Calculated properties

Calculations on (Li, Zr)-codoped w-GaN with Li on 4.17% and Zr on 8.33% of cation sites (zero stress, single Ga$_{42}$Zr$_4$Li$_2$N$_{48}$ SQS, monodomain state) with r2SCAN (remark: not checked against measurements) yield a C11 of 314 GPa, a C12 of 126 GPa, a C13 of 101 GPa, a C33 of 327 GPa and a C44 of 85 GPa.
With r2SCAN+rVV10//rev-vdW-DF2, we obtain for the H-transfer step from adsorbed CH$_3$CHCH to the Mo(111) surface, CH$_3$CHCH* → CH$_3$CCH* + H* (remark: not checked against measurements) a ΔE of reaction with adsorbates at infinite separation of -0.77 eV.
With PBEsol (partly with r2SCAN force constants) + T-matrix and Boltzmann transport, we obtain for a P substitutional on O in IGZO (R3m) (ordered cell, site: O (nearest neighbors 3 Ga, 1 Zn), charge state: -1, defect conc.: 1e20 cm^-3, carrier scattering excluded, directional avg.) (remark: the same calculation in r2SCAN missed its lab check on dopants that give free carriers; the defect's scattering is probably a little low; the real, disordered material conducts heat much less well) a phonon thermal conductivity at 300 K with defect-induced force-constant changes but no mass difference of 16.0 W/(m K).
With CCSD(T)//ωB97X-D3(BJ), we obtain for the gas-phase dissociative electron attachment e⁻ + BH3(NMe3) → BH2(NMe3) + H⁻ (remark: not checked against measurements) an E$_{th}$ (thermochemical, 0 K) of 3.61 eV.
Calculations on the reaction [CH3O3S]* + MoO2Cl2 → Cl* + [CH3O3S]MoO2Cl at a full inhibitor layer of methanesulfonic acid (bound by MeSO3H + OH* → CH3SO3* + H2O; 3.6 per nm²) on a-Al$_2$O$_3$ with an OH site density of 7.2 sites/nm² (in-plane cell area 1.11 nm²) with HSE06-D3(BJ)//r2SCAN+rVV10 (remark: not checked against measurements; one patch of a glass that a learned potential made; the slab has a lower form) yield a reaction energy including product desorption, relative to the separated reactants of 1.08 eV.
With r2SCAN+rVV10, we obtain for the reaction O-H* + HfCp(NMe2)3 → O-Hf(C5H5)(NMe2)2* + HNMe2 (HfCp(NMe2)3 = (cyclopentadienyl)tris(dimethylamido)hafnium) at a full inhibitor layer of trimethoxy(phenyl)silane (bound by SiPh(OMe)3 + H* → SiC8H11O2* + CH4O; 2.1 per nm²) on a-SiO$_2$ with an OH site density of 4.1 sites/nm² (in-plane cell area 1.45 nm²) (remark: not checked against measurements; one patch of a glass that a learned potential made; the slab has a lower form) an energy of the adsorbed products relative to the separated reactants of -0.04 eV and a reaction energy including product desorption, relative to the separated reactants of -0.22 eV.
With RPBE on r2SCAN+rVV10 geometries, we obtain for single tungsten adatom on a suspended hexagonal SiO$_2$ bilayer without defects (remark: the same calculation in r2SCAN+rVV10 missed its lab check; the top is a crossing of two electronic states) an E$_{TS}$ − E$_{free}$ atom for penetration through the sheet of 2.06 eV.
Calculations on the etch step *IrBr + *Br → IrBr2(g) (the Ir is an adatom, and takes Br from the terrace) on Ir(111) with a terrace Br density of 1.0 per nm² (1.02 nm² slab cell) with r2SCAN+rVV10 (remark: the saddle may be that of another motion) yield an Ir-Br separation at the saddle point (bond formed in the reaction) of 3.59 Å, an Ir-Br interatomic distance at the saddle point, shorter of two bonds the reaction breaks of 3.34 Å, an Ir-Br interatomic distance at the saddle point, longer of two bonds the reaction breaks of 3.48 Å and a minimum possible magnitude of the TS imaginary frequency of 39 cm-1.
Calculations on the reaction Mo(OH)N* + H* → MoN* + H2O* on Mo/N-terminated β-Mo2N(001) with rev-vdW-DF2 (remark: this method puts whole depositions too far uphill) yield a ΔE of reaction with adsorbates at infinite separation of 1.59 eV.
With LAK on r2SCAN geometries, we obtain for hexagonal ZnO (P63mc) with Sr substituting for 2.78% of the Zn atoms (1.2×10²¹ cm⁻³) (non-SOC calculation, ordered array of neutral impurities, host at its undoped r2SCAN lattice constants) (remark: not checked against measurements) a host-band free-carrier density normalised to the dopant density of 0.00.
Calculations on an O atom (bonded to 3 In and 1 Ga; 3.38 Å from the defect) at an O vacancy holding two H (charge 0; as two H on metals; the missing O was bonded to 3 In and 1 Zn; nearest metals In at 2.1 Å, In at 2.1 Å, In at 2.1 Å, In at 3.3 Å and In at 3.8 Å) in a-In–Ga–Zn–O with cation ratio In:Ga:Zn = 4:1:1 with HSE06 on r2SCAN geometries (remark: such values missed their lab check; a learned potential made the glass; includes a lasting rearrangement of the glass) yield a ¹⁷O C_Q of -1.97 MHz.
Calculations on the reaction SiH2* → SiH* + H* (decomposition of an adsorbed fragment; the group's H moves to a surface Si atom that is two bonds from its site) bridging the two atoms of one dimer (Si and Si) on otherwise clean silicon (001) surface with 2×1 periodicity and a single germanium atom immediately below the reaction site (in-plane supercell area 2.36 nm²) with r2SCAN+rVV10 (remark: this method missed its lab check on barriers; the path was followed in a higher electronic state) yield a ΔE‡ of 1.07 eV and an activation energy of the reverse reaction of 1.01 eV.